First-principles data

Compound; Symmetry; Theory; Lowest optical-branch frequency at the BZ center (negative for an imaginary mode) [1/cm]
Bi3GaSe6; R3m; GFN1-xTB (tight binding); 12.34